Computed values

Task: estimate the r²SCAN result for Ge2SnSSe2 (P-3m1, No. 164).
Answer: E_form -0.21 eV atom⁻¹

Task: estimate the SevenNet-0 (machine-learned potential) result for Mg6TiO8 (Fm-3m).
Answer: E_form -2.78 eV atom⁻¹

Task: estimate the PET-MAD-S 1.6 (machine-learned potential) result for PbFBr (Cmcm, No. 63) (relaxed from P21/m) (remark: doubtful: it includes the strain energy of another functional's geometry).
Answer: E_form -1.88 eV atom⁻¹

Task: estimate the OFR2 result for InAl3N2P2 (P3m1).
Answer: E_form -0.51 eV atom⁻¹

Q: What does PET-OMAD-S (machine-learned potential) give for NaLuTe2 (P-6m2, No. 187)?
A: The E_form is -0.92 eV atom⁻¹.

Q: What does PET-OMAD-S (machine-learned potential) give for CaMgPd2Si2 (P-3m1, No. 164)?
A: The E_form is -0.72 eV atom⁻¹.

Task: estimate the PET-OMat-S+D3(BJ) (machine-learned potential) result for Pd3V2S8 (P-3m1, No. 164).
Answer: E_form -0.58 eV atom⁻¹

Q: What does HSE give for La4PTe3 (Cmmm, No. 65) (remark: doubtful: it includes the strain energy of another functional's geometry)?
A: The E_form is -1.86 eV atom⁻¹.

Q: What does AM05 give for Li9NTe3 (Pm-3m) (remark: doubtful: it includes the strain energy of another functional's geometry)?
A: The E_form is -0.79 eV atom⁻¹.

Q: What does r²SCAN give for PdCu4 (P42/m) (remark: doubtful: it includes the strain energy of another functional's geometry)?
A: The E_form is -0.07 eV atom⁻¹.

Q: What does r²SCAN give for NbNi5Mo6 (Immm) (remark: doubtful: the reference from which the result counts may be unsound)?
A: The E_form is 0.23 eV atom⁻¹.

Q: What does DFT-LDA give for BaLaTi2O6 (P4/mmm, No. 123) (remark: doubtful: it includes the strain energy of another functional's geometry)?
A: The E_form is -3.61 eV atom⁻¹.